{"formula": "low-density a-InGaZnO4 model with ρ = 5.24 g·cm⁻³", "case": "Ga atom (neighbours O at 1.83, 1.89 and 1.90 Å; H at 1.61 Å; nearest metal Zn at 3.01 Å; 1.61 Å from the defect) at an O vacancy holding two H (charge 0; as two H on metals; the missing O was bonded to 1 In, 1 Ga and 1 Zn; nearest metals Ga at 1.7 Å, Zn at 1.8 Å, In at 2.7 Å, Zn at 2.8 Å and In at 3.5 Å)", "xc": "HSE06 ΔSCF on r²SCAN geometries", "remark": "not checked against measurements; a learned potential made the glass", "XPS chemical shift ΔEb of the Ga 2p level relative to its mean in the defect-free film [eV]": -0.03}